DFT results

Q: What does RPBE give for AlIn5P6 (space group #8)?
A: The computed energy band gap is 1.07 eV.

Q: What does MACE-MPA-0 (machine-learned potential) give for Al2CuNiRu (space group #107)?
A: The formation energy from the elements is -0.29 eV atom⁻¹.

Q: What does PBE give for Ag2Y (space group Fd-3m) (remark: without LO-TO splitting)?
A: The highest phonon wavenumber at q = 0 (without LO–TO splitting) is 222 1/cm.

Task: estimate the r2SCAN result for HfSc2MgO6 (space group #44).
Answer: formation energy from the elements -3.53 eV atom⁻¹

Task: estimate the WC result for B1 PbTe.
Answer: computed minimum direct band gap 0.625 eV
In the lab, it shows a smallest direct gap of 0.32 eV (rocksalt, 300 K).

Q: What does MACE-MPA-0 (machine-learned potential) give for Ba2SrPb3O9 (space group Cmmm)?
A: The formation energy from the elements is -1.81 eV atom⁻¹.

Q: What does WC give for CrHfCN (space group #160) (at 5 GPa)?
A: The density of states within about 0.2 eV of the Fermi energy is 0.452 states/eV per atom, the mean carrier speed at the Fermi energy is 3.375 10⁵ m/s, the degree of spin polarisation around E_F is 54.49 % and the largest single-site spin moment (m_max) is 2.363 Bohr magnetons.

Task: estimate the r2SCAN result for MnCoBO4 (space group #14).
Answer: largest single-site spin moment (m_max) 3.820 Bohr magnetons